DFT results

DFT (r2SCAN) predicts that Pt2AuIn2 (Immm) has a formation enthalpy of -0.4 eV per atom.
DFT (r2SCAN) predicts that Na2Rh2SnO6 (C2/m) has a formation enthalpy of -1.5 eV per atom.
DFT (r2SCAN) gives Ti3Co2Zn (P4/mmm) a formation enthalpy of -0.3 eV per atom.
DFT (r2SCAN) gives SrMgPd (P-62m) a formation enthalpy of -0.5 eV per atom.
DFT (r2SCAN) gives MgTiIn2 (P4/mmm) a formation enthalpy of -0.2 eV per atom.
DFT (r2SCAN) gives MgPoO3 (Pnma) a formation enthalpy of -1.8 eV per atom.
DFT (r2SCAN) predicts that K3U2NpO9 (P-3m1) has a formation enthalpy of -3.1 eV per atom.
DFT (r2SCAN) gives Ti4V2Al3C3 (C2/c) a formation enthalpy of -0.7 eV per atom.
r²SCAN+rVV10 predicts that PdZrTe3 (P21/m) has a formation enthalpy of -0.7 eV per atom.
DFT (r2SCAN) gives LaZnTl (P63/mmc) a formation enthalpy of -0.5 eV per atom.
DFT (r2SCAN) predicts that YPd6Zn5 (Cmmm) has a formation enthalpy of -0.6 eV per atom.
DFT (r2SCAN) predicts that Sr2CeYCu2RuO10 (I4mm) has a formation enthalpy of -2.4 eV per atom.
DFT (r2SCAN) predicts that MgVRh (I4/mmm) has a formation enthalpy of -0.4 eV per atom.
DFT (r2SCAN) gives Y4N3S (R-3m) a formation enthalpy of -2.0 eV per atom.
r²SCAN+rVV10 predicts that GdZrSb (I4/mmm) has a formation enthalpy of -0.9 eV per atom.
DFT (r2SCAN) gives Ba2Ga3Al4Ge (P-4m2) a formation enthalpy of -0.4 eV per atom.
DFT (r2SCAN) gives Y2Fe5Ni3B2 (P6mm) a formation enthalpy of -0.3 eV per atom.
Measurements on AgCN (R3m) find a formation enthalpy of 146.02 kJ/mol. r²SCAN+rVV10 predicts that AgCN (R3m) has a formation enthalpy of 0.5 eV per atom.
DFT (r2SCAN) gives Mo3PdN (Pm-3m) a formation enthalpy of -0.1 eV per atom.
DFT (r2SCAN) predicts that TaCo2Al5 (I4/mmm) has a formation enthalpy of -0.4 eV per atom.
DFT (r2SCAN) predicts that Ti6Nb2Pd (P-1) has a formation enthalpy of -0.1 eV per atom.
DFT (r2SCAN) gives NaPaOSe2 (Cmcm) a formation enthalpy of -2.2 eV per atom.
DFT (r2SCAN) gives Ba2InO4 (I4/mmm) a formation enthalpy of -2.3 eV per atom.
r²SCAN+rVV10 gives Hg2As3Br (C2/c) a formation enthalpy of -0.2 eV per atom.
DFT (r2SCAN) predicts that Ni2RuPt (I-4m2) has a formation enthalpy of 0.0 eV per atom.
DFT (r2SCAN) predicts that Ti6WCo5 (Immm) has a formation enthalpy of -0.3 eV per atom.
r²SCAN+rVV10 predicts that Ca3PbCl8 (R-3m) has a formation enthalpy of -2.4 eV per atom.
DFT (r2SCAN) gives Co2CrGe (Fm-3m) a formation enthalpy of -0.1 eV per atom.
DFT (r2SCAN) gives CaLaPd2As2 (P-3m1) a formation enthalpy of -1.2 eV per atom.
DFT (r2SCAN) gives Ba3H5I (Cmcm) a formation enthalpy of -0.9 eV per atom.
DFT (r2SCAN) predicts that MnFe2Rh3 (P4/mmm) has a formation enthalpy of -0.3 eV per atom.
DFT (r2SCAN) gives Na3PdIn3O8 (R-3m) a formation enthalpy of -1.6 eV per atom.